Computed values

formula, case, theory, remark, result
Ruddlesden–Popper (RP) compound Sr2HfO4, "(001) film, 0% epitaxial strain, P42/ncm phase, ideal RP cell axes, a ≤ b", LDA, the same calculation in r2SCAN+rVV10 missed its lab check; r2SCAN+rVV10 missed a lab check of how strain shifts anatase's soft mode, ω_soft (E ∥ a) 137 1/cm; frequency of the soft mode polarized along b 137 1/cm; ratio of the soft-mode dielectric strength to the ionic permittivity along a 0.10; soft-mode fraction of the ionic dielectric constant along b 0.10
"Ruddlesden-Popper-type Sr5Ti4O13 in which Sr is partly replaced by La and Na (1 and 1, respectively, per 2 formula units)", "lowest-energy ordering found, relaxed to zero stress, SG P1, in-plane axes of the ideal Ruddlesden-Popper cell labeled a ≤ b", r2SCAN+rVV10, "this method missed its lab check; functionals disagree on whether it's polar; the cell is polar, so this may be a frozen ferroelectric's response", ω_soft (E ∥ a) 41 1/cm; frequency of the soft mode polarized along b 56 1/cm; soft phonon frequency for polarization along c 346 1/cm; ratio of the soft-mode dielectric strength to the ionic permittivity along a 0.21; soft-mode fraction of the ionic dielectric constant along b 0.23; fractional soft-mode contribution to ε_ion along c 0.43
perovskite-phase SrZrO3 with 2 indium substituted for zirconium and 1 oxygen vacancy for every 8 formula units, "Pm-symmetry configuration, lowest in energy of those found, stress σ = 0, pseudocubic directions with c ≥ b ≥ a", LDA, the same calculation in r2SCAN+rVV10 missed its lab check, ω_soft (E ∥ a) 107 1/cm; frequency of the soft mode polarized along b 224 1/cm; soft phonon frequency for polarization along c 235 1/cm; ratio of the soft-mode dielectric strength to the ionic permittivity along a 0.16; soft-mode fraction of the ionic dielectric constant along b 0.26; fractional soft-mode contribution to ε_ion along c 0.13
Ruddlesden–Popper (RP) compound Sr5Zr4O13, "Cmc21, zero stress, ideal RP cell axes, a ≤ b", LDA, the same calculation in r2SCAN+rVV10 missed its lab check, ω_soft (E ∥ a) 149 1/cm; frequency of the soft mode polarized along b 149 1/cm; soft phonon frequency for polarization along c 152 1/cm; ratio of the soft-mode dielectric strength to the ionic permittivity along a 0.14; soft-mode fraction of the ionic dielectric constant along b 0.14; fractional soft-mode contribution to ε_ion along c 0.14
a (111) superlattice of perovskite BaTiO3 and CaTiO3, "1 and 1 cation planes in turn, stress-free, space group R3, pseudocubic axes a ≤ b ≤ c", PBEsol, "the same calculation in r2SCAN+rVV10 missed its lab check; the cell is polar, so this may be a frozen ferroelectric's response", ω_soft (E ∥ a) 117 1/cm; frequency of the soft mode polarized along b 117 1/cm; soft phonon frequency for polarization along c 117 1/cm; ratio of the soft-mode dielectric strength to the ionic permittivity along a 0.11; soft-mode fraction of the ionic dielectric constant along b 0.11; fractional soft-mode contribution to ε_ion along c 0.11
rock-salt SrO with 2 Mg for Sr in 16 formula units, "one quasi-random cell, stress-free, space group Cm, pseudocubic axes a ≤ b ≤ c", r2SCAN+rVV10, this method missed its lab check, ω_soft (E ∥ a) 58 1/cm; frequency of the soft mode polarized along b 231 1/cm; soft phonon frequency for polarization along c 231 1/cm; ratio of the soft-mode dielectric strength to the ionic permittivity along a 0.55; soft-mode fraction of the ionic dielectric constant along b 0.14; fractional soft-mode contribution to ε_ion along c 0.14
rutile TiO2 with 4 Ti replaced by Zn and 8 by Ta in a supercell of 12 formula units, "stress-free P42/mnm cell, most stable ordering found, in the frame of the ideal rutile cell with a ≤ b", r2SCAN+rVV10, this method missed its lab check; its force constants are noisier than usual; undoped rutile TiO2 comes out much too soft, ω_soft (E ∥ a) 158 1/cm; frequency of the soft mode polarized along b 158 1/cm; soft phonon frequency for polarization along c 282 1/cm; ratio of the soft-mode dielectric strength to the ionic permittivity along a 0.23; soft-mode fraction of the ionic dielectric constant along b 0.23; fractional soft-mode contribution to ε_ion along c 0.89
"TiO2:Gd,H (rutile, 1 Gd_Ti + 1 H_i in 16 f.u.)", "most stable ordering identified (P1), optimized at zero stress, undistorted rutile axes labeled so that a ≤ b", LDA, "the same calculation in r2SCAN+rVV10 missed its lab check; the rutile cell can't hold a distortion that may lower it; the cell is polar, so this may be a frozen ferroelectric's response; undoped rutile TiO2 comes out much too soft", ω_soft (E ∥ a) 158 1/cm; frequency of the soft mode polarized along b 95 1/cm; soft phonon frequency for polarization along c 77 1/cm; ratio of the soft-mode dielectric strength to the ionic permittivity along a 0.24; soft-mode fraction of the ionic dielectric constant along b 0.13; fractional soft-mode contribution to ε_ion along c 0.15
rutile-type TiO2–ZrO2 superlattice with (101) interfaces, "1 cation layers alternating with 3, unstressed Pc phase, parent rutile axes", PBEsol, "the same calculation in r2SCAN+rVV10 missed its lab check; the cell is polar, so this may be a frozen ferroelectric's response; undoped rutile TiO2 comes out much too soft", ω_soft (E ∥ a) 195 1/cm; frequency of the soft mode polarized along b 178 1/cm; soft phonon frequency for polarization along c 204 1/cm; ratio of the soft-mode dielectric strength to the ionic permittivity along a 0.44; soft-mode fraction of the ionic dielectric constant along b 0.32; fractional soft-mode contribution to ε_ion along c 0.18
rutile TiO2 with 2 Al for Ti and 1 Mo for Ti in 8 formula units, "lowest arrangement found, stress-free, space group C2, the ideal rutile cell's axes a ≤ b", PBEsol, "the same calculation in r2SCAN+rVV10 missed its lab check; functionals give different space groups; the cell is polar, so this may be a frozen ferroelectric's response; undoped rutile TiO2 comes out much too soft", ω_soft (E ∥ a) 69 1/cm; frequency of the soft mode polarized along b 69 1/cm; soft phonon frequency for polarization along c 130 1/cm; ratio of the soft-mode dielectric strength to the ionic permittivity along a 0.70; soft-mode fraction of the ionic dielectric constant along b 0.70; fractional soft-mode contribution to ε_ion along c 0.35
"(111)-stacked superlattice of MgO and BeO, both in the sodium chloride structure", "P21/m structure, 4/2 cation layers per period, no external stress, a ≤ b ≤ c in pseudocubic notation", LDA, the same calculation in r2SCAN+rVV10 missed its lab check, ω_soft (E ∥ a) 447 1/cm; frequency of the soft mode polarized along b 447 1/cm; soft phonon frequency for polarization along c 352 1/cm; ratio of the soft-mode dielectric strength to the ionic permittivity along a 0.14; soft-mode fraction of the ionic dielectric constant along b 0.14; fractional soft-mode contribution to ε_ion along c 0.36
GdScO3 in its perovskite form, "film orientation: (111), biaxial strain: 0%, SG: P21/c, axes: pseudocubic, a ≤ b ≤ c", r2SCAN+rVV10, this method missed its lab check; functionals give different space groups; r2SCAN+rVV10 missed a lab check of how strain shifts anatase's soft mode, ω_soft (E ∥ a) 109 1/cm; frequency of the soft mode polarized along b 159 1/cm; soft phonon frequency for polarization along c 159 1/cm; ratio of the soft-mode dielectric strength to the ionic permittivity along a 0.69; soft-mode fraction of the ionic dielectric constant along b 0.27; fractional soft-mode contribution to ε_ion along c 0.27
"TiO2:P (anatase, 4 P in place of Ti plus 1 vacant Ti site per 16 f.u.)", "lowest-energy config. found, stress σ = 0, s.g. P1, ideal anatase axes a ≤ b", r2SCAN+rVV10, this method missed its lab check, ω_soft (E ∥ a) 425 1/cm; frequency of the soft mode polarized along b 66 1/cm; soft phonon frequency for polarization along c 410 1/cm; ratio of the soft-mode dielectric strength to the ionic permittivity along a 0.10; soft-mode fraction of the ionic dielectric constant along b 0.11; fractional soft-mode contribution to ε_ion along c 0.06
8-formula-unit perovskite SrZrO3 cell containing 1 In and 1 Nb in place of Zr atoms, "most favorable arrangement found, cell and ions relaxed, space group P-1, referred to pseudo-cubic axes a ≤ b ≤ c", PBEsol, the same calculation in r2SCAN+rVV10 missed its lab check, ω_soft (E ∥ a) 103 1/cm; frequency of the soft mode polarized along b 91 1/cm; soft phonon frequency for polarization along c 149 1/cm; ratio of the soft-mode dielectric strength to the ionic permittivity along a 0.14; soft-mode fraction of the ionic dielectric constant along b 0.17; fractional soft-mode contribution to ε_ion along c 0.11
Ruddlesden–Popper (RP) compound Sr5Hf4O13, "Cmc21, zero stress, ideal RP cell axes, a ≤ b", r2SCAN+rVV10, this method missed its lab check, ω_soft (E ∥ a) 131 1/cm; frequency of the soft mode polarized along b 131 1/cm; soft phonon frequency for polarization along c 145 1/cm; ratio of the soft-mode dielectric strength to the ionic permittivity along a 0.13; soft-mode fraction of the ionic dielectric constant along b 0.13; fractional soft-mode contribution to ε_ion along c 0.13
rutile-type TiO2–SnO2 superlattice with (100) interfaces, "7/1 cation-layer period, stress-free, P2/m symmetry, axes of the parent rutile cell", LDA, the same calculation in r2SCAN+rVV10 missed its lab check; the rutile cell can't hold a distortion that may lower it; functionals disagree on whether it's polar; undoped rutile TiO2 comes out much too soft, ω_soft (E ∥ a) 197 1/cm; frequency of the soft mode polarized along b 146 1/cm; soft phonon frequency for polarization along c 56 1/cm; ratio of the soft-mode dielectric strength to the ionic permittivity along a 0.72; soft-mode fraction of the ionic dielectric constant along b 0.90; fractional soft-mode contribution to ε_ion along c 0.24
perovskite SrHfO3 with 1 C for Hf in 8 formula units, "stress-free, space group P1, pseudocubic axes a ≤ b ≤ c", PBEsol, the same calculation in r2SCAN+rVV10 missed its lab check, ω_soft (E ∥ a) 242 1/cm; frequency of the soft mode polarized along b 196 1/cm; soft phonon frequency for polarization along c 51 1/cm; ratio of the soft-mode dielectric strength to the ionic permittivity along a 0.14; soft-mode fraction of the ionic dielectric constant along b 0.09; fractional soft-mode contribution to ε_ion along c 0.08
8-formula-unit perovskite SrZrO3 cell containing 1 Bi and 1 Li in place of Sr atoms, "Pm-symmetry configuration, lowest in energy of those found, stress σ = 0, pseudocubic directions with c ≥ b ≥ a", r2SCAN+rVV10, "this method missed its lab check; another form of the cell is lower in this method; the cell is polar, so this may be a frozen ferroelectric's response", ω_soft (E ∥ a) 222 1/cm; frequency of the soft mode polarized along b 213 1/cm; soft phonon frequency for polarization along c 56 1/cm; ratio of the soft-mode dielectric strength to the ionic permittivity along a 0.41; soft-mode fraction of the ionic dielectric constant along b 0.19; fractional soft-mode contribution to ε_ion along c 0.30
"halite-structure MgO with 1 B on the Mg sublattice and 1 N on the O sublattice, 16 formula units per cell", "lowest-energy configuration found, zero stress, space group Cm, pseudocubic axes with a ≤ b ≤ c", LDA, the same calculation in r2SCAN+rVV10 missed its lab check, ω_soft (E ∥ a) 416 1/cm; frequency of the soft mode polarized along b 442 1/cm; soft phonon frequency for polarization along c 442 1/cm; ratio of the soft-mode dielectric strength to the ionic permittivity along a 0.11; soft-mode fraction of the ionic dielectric constant along b 0.11; fractional soft-mode contribution to ε_ion along c 0.11
Ruddlesden-Popper Sr5Ti4O13 with Sr-site Ca substitution (x = 2/2 per formula unit), "lowest arrangement found, stress-free, space group Cc, the ideal Ruddlesden-Popper cell's axes a ≤ b", PBEsol, "the same calculation in r2SCAN+rVV10 missed its lab check; the cell is polar, so this may be a frozen ferroelectric's response", ω_soft (E ∥ a) 40 1/cm; frequency of the soft mode polarized along b 40 1/cm; soft phonon frequency for polarization along c 169 1/cm; ratio of the soft-mode dielectric strength to the ionic permittivity along a 0.45; soft-mode fraction of the ionic dielectric constant along b 0.45; fractional soft-mode contribution to ε_ion along c 0.11
perovskite-phase SrHfO3 with 2 erbium substituted for hafnium and 1 oxygen vacancy for every 8 formula units, "Pm-symmetry configuration, lowest in energy of those found, stress σ = 0, pseudocubic directions with c ≥ b ≥ a", LDA, the same calculation in r2SCAN+rVV10 missed its lab check, ω_soft (E ∥ a) 65 1/cm; frequency of the soft mode polarized along b 221 1/cm; soft phonon frequency for polarization along c 221 1/cm; ratio of the soft-mode dielectric strength to the ionic permittivity along a 0.14; soft-mode fraction of the ionic dielectric constant along b 0.09; fractional soft-mode contribution to ε_ion along c 0.15
Ruddlesden–Popper (RP) compound Sr4Hf3O10, "(001) film, 0% epitaxial strain, P21/c phase, ideal RP cell axes, a ≤ b", r2SCAN+rVV10, this method missed its lab check; the Ruddlesden-Popper cell can't hold tilts that may lower it; r2SCAN+rVV10 missed a lab check of how strain shifts anatase's soft mode, ω_soft (E ∥ a) 130 1/cm; frequency of the soft mode polarized along b 130 1/cm; soft phonon frequency for polarization along c 147 1/cm; ratio of the soft-mode dielectric strength to the ionic permittivity along a 0.12; soft-mode fraction of the ionic dielectric constant along b 0.12; fractional soft-mode contribution to ε_ion along c 0.17
a (101) superlattice of rutile TiO2 and ZrO2, "3 and 1 cation planes in turn, stress-free, space group P21/c, the ideal rutile cell's axes", r2SCAN+rVV10, this method missed its lab check; the rutile cell can't hold a distortion that may lower it; undoped rutile TiO2 comes out much too soft, ω_soft (E ∥ a) 54 1/cm; frequency of the soft mode polarized along b 54 1/cm; soft phonon frequency for polarization along c 54 1/cm; ratio of the soft-mode dielectric strength to the ionic permittivity along a 0.26; soft-mode fraction of the ionic dielectric constant along b 0.35; fractional soft-mode contribution to ε_ion along c 0.51
Zn/F co-substituted anatase TiO2 with 1 Zn on the Ti sublattice and 2 F on the O sublattice per 16 f.u., "lowest in energy of the arrangements tried, relaxed to σij = 0, P-4m2 space group, indexed on the ideal anatase cell with a ≤ b", PBEsol, the same calculation in r2SCAN+rVV10 missed its lab check, ω_soft (E ∥ a) 152 1/cm; frequency of the soft mode polarized along b 152 1/cm; soft phonon frequency for polarization along c 323 1/cm; ratio of the soft-mode dielectric strength to the ionic permittivity along a 0.12; soft-mode fraction of the ionic dielectric constant along b 0.12; fractional soft-mode contribution to ε_ion along c 0.64